First-principles data

Formula  Symmetry  Functional  Calculated electronic band gap [eV]
CuHgSe2  I-42d  r2SCAN meta-GGA  0.0